formula	space group	system	method	remark	result
bare In0.5Ga0.5As(110)	-	etch step *InCl + HCl(g) → *InCl-Cl + H (on 1 As) (HCl splitting its H-Cl bond; once the site has reacted with 1 HCl), 1.46 nm² cell	HSE06-D3(BJ)//r²SCAN+rVV10	not checked against measurements; a higher saddle may lie on the way; other bonds change too; the alloy is an ordered stand-in; the product isn't quite the equation's; the saddle covers only a later part of the step; the saddle covers only part of the step	energy barrier for the reverse reaction 0.66 eV
In-Ga-Zn oxide (amorphous, 5:1:6 metal atomic ratio)	-	O atom (bonded to 2 In and 2 Zn at 1.95 to 2.31 Å), non-defective cell, melt-quench realization 6	r²SCAN	such values missed their lab check; a learned potential made the glass	C_Q(¹⁷O) -2.93 MHz; quadrupolar asymmetry 0.82
the reaction MoCp(CO)2(NO)* → MoCp(CO)2* + NO* on Mo(321) precovered with 10.8 H per nm²	-	1.67 nm² cell	harmonic transition-state theory on optB88-vdW//rev-vdW-DF2	the same calculation in rev-vdW-DF2 missed its lab check on clean surfaces' barriers; a lower path, on which other bonds change too, may exist; may be too fast, as any rise to the separated fragments isn't counted	base-10 logarithm of the reaction probability per incident gas molecule at 300 °C, if not blocked by the layer 0.0
3C-silicon carbide	-	Al–Al defect pair (Al(Si)–Al(Si)), 3C polytype, charge -1, spin 1/2, about C2v symmetry, nucleus: Si with 4 C at 1.83 to 1.89 Å, 1.83 Å from the atom with the most spin, mean of 2 alike	r²SCAN on HSE06 geometries	-	local spin population from Voronoi analysis 0.000 electrons
CH3O on F-precovered Rh(111) (9.9 F/nm²)	-	surface cell area 1.01 nm²	rev-vdW-DF2	-	Bader charge on the adsorbate (net) -0.19 e; Δφ on adsorption -0.69 eV; maximum harmonic vibrational wavenumber of the adsorbate 3056 cm⁻¹
reaction MoCl5* + SiI3* → MoCl4* + SiClI3* on Si-terminated hexagonal MoSi2(10-11)	-	-	RPBE//rev-vdW-DF2	the surface itself rearranges; an adsorbate has partly split; the path may rise further; a much lower path may exist; only an estimate, as no saddle converged	activation barrier from reactants adsorbed at infinite separation 1.21 eV
monoclinic hafnia	-	Nb–Lu defect pair (Nb(Hf)–Lu(Hf)), charge +1, spin 1/2, about C1 symmetry, nucleus: Nb with 7 O at 1.89 to 2.25 Å, part of the defect, 3.7 Å from the atom with the most spin	r²SCAN on HSE06 geometries	not checked against measurements; the sign means little, as η is near 1	⁹³Nb NQCC -66.0 MHz
dimolybdenum carbide	Pbcn, orthorhombic	Na impurity, chemical-potential range limited by precipitation of the pure elements or by vacancies forming spontaneously, without other compounds as competing phases	PBEsol on r²SCAN geometries	the same calculation in r2SCAN missed its lab check	Q (V_Mo mechanism, equilibrium, Mo-rich, from the most stable site) 5.69 eV; equilibrium Ea for Mo-vacancy-assisted diffusion from the ground-state site, C-rich 5.39 eV
zincblende gallium phosphide	F-43m, cubic	Be at an interstitial site, most stable configuration on the diffusion path	HSE	not checked against measurements	relaxation volume in charge state +2 with the Fermi level at the valence band maximum 9.4 Å^3; V_rel (q = +2, EF = CBM) 2.9 Å^3
V_As near the Al2O3/InAs(001) interface (In-terminated InAs)	-	8.2 Å into the InAs from interface 2, the lower cation-terminated (001) face of InAs against Al2O3, at a site bonded to 4 In	HSE	one site in one model; this method missed its lab check	isotropic part of the 115In hyperfine tensor at the atom with the largest spin, charge state 0 2884.3 MHz
amorphous gallium-zinc oxide (2:1 Ga:Zn)	-	Ga atom (bonded to 4 O at 1.88 to 1.94 Å), non-defective cell, melt-quench realization 3	HSE06 on r²SCAN geometries	such values missed their lab check; a learned potential made the glass	⁷¹Ga quadrupole coupling constant (C_Q) 21.6 MHz
aqueous cleavage of the Si-Si bond of Si(OH)3-SiH2CH3 (a cluster model of carbon-doped silicon) by F⁻	-	associative pathway, 3 additional explicit waters, etchant concentration 1 mol/L	PBE0-D3(BJ)/SMD//B3LYP-D4	this method missed its lab check; the change with temperature is unreliable	per-bond log10 TST rate (rate in s⁻¹) for 1 M etchant at T = 80 °C -0.4
amorphous In-Ga-Zn oxide (In:Ga:Zn = 3:2:1)	-	16 O atoms (those within 4 Å of the defect) at an O vacancy holding two H (charge 0; as two H on metals; the missing O was bonded to 2 In and 1 Ga; nearest metals Ga at 2.0 Å, In at 2.0 Å, In at 2.2 Å, Ga at 3.2 Å and Ga at 3.4 Å)	r²SCAN	not checked against measurements; a learned potential made the glass	site-averaged initial-state O 1s CLBE shift relative to the same sites without the defect -0.07 eV
dicobalt hexacarbonyl tert-butylacetylene adsorbed on Si(100)-(2×1), with one F on each dimer atom	-	non-dissociative adsorption, θ = 0.42 nm⁻²	RPBE-D3//r²SCAN+rVV10	not checked against measurements	adsorption energy E_ads (negative = exothermic) -0.53 eV
ligand redistribution NbH3F2(g) + SiH4(g) → NbH4F(g) + SiH3F(g)	-	-	ωB97X-D3(BJ)	-	d(Nb-F) for the reacting bond of reactant 1 1.85 Å; Mayer's bond order for the reacting niobium-fluorine bond in the first-listed reactant 0.96; Hirshfeld charge q_Nb in reactant 1 0.81 e; reacting Si-H bond distance in reactant 2 1.48 Å; Mayer bond order (MBO) of the reactive Si–H bond in the second reactant 0.96; Hirshfeld atomic charge q(Si) in the second reactant 0.29 e
diffusion of the O vacancy along the Σ5 (310)[001] symmetric tilt grain boundary in rock-salt MgO	-	Q = 0	DD-PBE0	the same calculation in r2SCAN missed its lab check; not relaxed in its magnetic state	defect segregation energy with respect to bulk MgO (negative = bound) -0.61 eV
In-Ga-Zn oxide (amorphous, 4:1:1 metal atomic ratio)	-	O atom (bonded to 1 In, 1 Ga and 1 Zn; 3.35 Å from the defect) at an O vacancy holding one H (charge +1; as H on metal; the missing O was bonded to 2 In, 1 Ga and 1 Zn; nearest metals Ga at 1.9 Å, In at 2.3 Å, Zn at 2.5 Å, In at 2.7 Å and In at 3.9 Å)	LAK on r²SCAN geometries	such values missed their lab check; a learned potential made the glass	C_Q(¹⁷O) 5.40 MHz
bare m-ZrO2(-111) surface	-	N atom (bonded to 2 C and Zr, and to Zr of the surface; one of 3 alike) of intact adsorbed ZrCp(NMe2)3, surface concentration Γ = 0.75 nm⁻²	r²SCAN+rVV10	-	d(N–C) 1.47 Å; d(N–Zr) 2.34 Å; nitrogen–zirconium bond distance to the surface 2.43 Å; height above the topmost non-hydrogen atom of the adsorbate-free surface 1.3 Å
pristine AlN (10-10) facet	-	C atom (in C4H10AlO; bonded to H, O and 2 C) of reacted AlMe2(OiPr) (split into C4H10AlO (on Al and N) and CH3 (on Al)), surface concentration Γ = 0.59 nm⁻²	r²SCAN ΔSCF on r²SCAN+rVV10 geometries	not checked against measurements; other products may be lower	ΔBE(C 1s) vs. C bonded to H, O and 2 C in AlMe2(OiPr)(g) -0.22 eV; initial-state part of the C 1s shift (relative to C bonded to H, O and 2 C in gaseous AlMe2(OiPr)) 0.88 eV; ΔEFS, final-state contribution to the C 1s BE shift relative to C bonded to H, O and 2 C in gaseous DMAI -1.10 eV
layered hexagonal (held flat) Al0.75Sc0.25N with Zn on 8.33% of the cation sites and Ti on 8.33% of the cation sites	-	stress-free, one quasi-random Al28Sc12Ti4Zn4N48 cell	r²SCAN+rVV10	-	CN_eff(Zn) 4.6; mean bond length of zinc atoms 2.096 Å; CN_eff(N) 4.5; mean bond length of nitrogen atoms 2.006 Å
Pr-doped monoclinic ZrO2 (P21/c) with Pr on 12.5% of cation sites and charge-compensating vacancies on 3.12% of O sites	-	no applied stress, one SQS realization with cell contents Zr28Pr4O62	GGA-PBEsol	not checked against measurements	ε∞ (mean) 5.17
a shorted capacitor of polar (Pca21) HfO2 (001) between Ti-ended TiN(111) electrodes	-	8 cation planes thick, rock-salt TiN strained to fit the film, abrupt single-domain model, polarization counted from cubic fluorite, with 1 O removed for each outermost cation at its top interface, polarized toward the top interface	RPBE on r²SCAN+rVV10 geometries	not checked against measurements; an energy is sensitive to spin; includes any change in the interface's reconstruction	formation energy of the O-deficient interface from the stoichiometric one, referenced to O2 at 0 K without correction 4.78 eV per O removed
adsorbate-free Ru(0001)	-	band of the C-H stretch of CH3 bonded to N (the higher in wavenumber of 2 such; 2 modes per cell) at the reacting site before the step NMe2* → NMe* + CH3* (earlier: NMe2 is adsorbed alone), cell area 1.0 nm²	GGA-PBEsol	not checked against measurements	surface-normal component of the infrared intensity per cell 37 km/mol
amorphous indium-gallium oxide (1:5 In:Ga)	-	O atom (bonded to 3 Ga; 2.81 Å from the defect) at an O vacancy holding one H (charge +1; as H on metal; the missing O was bonded to 3 Ga; nearest metals Ga at 1.5 Å, Ga at 1.9 Å, Ga at 3.4 Å, Ga at 3.6 Å and Ga at 3.6 Å)	HSE06 on r²SCAN geometries	such values missed their lab check; a learned potential made the glass; includes a lasting rearrangement of the glass	C_Q(¹⁷O) 6.31 MHz
β-Si3N4(0001) with 6.0 NH2/nm² and 6.0 NH/nm²	-	band of the less bonded N-H stretch of hydrogen-bonded NH2 bonded to Hf and Si (one mode per cell) at the reacting site before the step N-HfCl3* + N2H4 → N-HfCl2(NHNH2)* + HCl (earlier: HfCl4 binds at N-H and loses Cl as HCl), cell area 1.5 nm²	GGA-PBEsol	-	mean bond distance of the stretching bonds 1.029 Å
platinum dialuminide	Fm-3m, cubic	O at a vacancy of Pt near Pt on Al's site	RPBE	not checked against measurements	formation energy relative to that of interstitial O next to a vacancy of Al -0.90 eV
wurtzite ZnO, clean (10-10) surface	-	ordered monolayer of the alcohol C12H26O (R-OH → RO* + H*, R = dodecyl, H* on a surface anion)	rev-vdW-DF2	this kind of calculation missed its lab check; at one density or more, protons moved, so the layer isn't quite the equation's product	grafting density σ with minimum energy per molecule (σ = 2.98, 3.98 or 4.47) 3.98 molecules/nm²
near-interface O interstitial in Al2O3/Ge(001)	-	1.5 Å into the Ge from interface 2, the lower (001) face of Ge against Al2O3, bonded to 2 Ge at charge 0, bonded to 1 Al + 2 Ge at charge -2, Fermi level at the VBM of Ge, against O2 molecules	HISS	one site in one model; not checked against measurements	ΔHf (q = -2) -0.10 eV
polar orthorhombic (Pca21) HfO2 with Mg on 3.12% of the cation sites and compensating vacancies on 1.56% of the O sites	-	clamped to the polar phase's (001) plane at +2% biaxial strain, in its own lowest orientation, one quasi-random Hf31MgO63 cell	r²SCAN+rVV10	not checked against measurements	calculated Eg (counting any defect levels) 4.2 eV
additional Br atom in a-TiSi	-	in one cell, at the highest saddle of the easiest endless path, with nearby atoms Ti 2.42, Ti 2.52, Ti 2.55, Si 2.56, Ti 2.56, Si 2.77, Ti 2.77 Å away, without zero-point energy	RPBE on rescaled r²SCAN geometries	not checked against measurements; an unconverged hop may be higher; the chain of hops may not join up in DFT; for H in metallic glasses such barriers are mostly above the measured ones; a learned potential made the glass	activation energy for permeation per atom relative to Br2 gas 3.11 eV
alpha-quartz germania	P3_121, trigonal	Ag at an interstitial site, Δμi = 0 for all elements, relative to the elemental phases	rev-vdW-DF2 with HSE06 band edges	a lower state may be missing; not checked against measurements	formation energy ΔEf with the Fermi level at the center of the bandgap 0.85 eV; energetically most favorable charge state, Fermi level halfway between VBM and CBM 1 e
(Ca, W) co-doped monoclinic HfO2 (P21/c) with 6.25% Ca and 6.25% W on the cation sites	-	no applied stress, one SQS realization with cell contents Hf28Ca2W2O64	r²SCAN+rVV10	-	mean Z* of Ca 2.55 e; mean Z* of Hf 5.17 e; mean Z* of W 6.76 e; mean Z* of O -2.55 e